formula, symmetry, theory, theoretical direct band gap [eV]
Au3 Nb1 Te4, P4̄3m, r2SCAN0, 2.533
As1 Rh1 Ti1, F4̄3m, r²SCAN, 2.029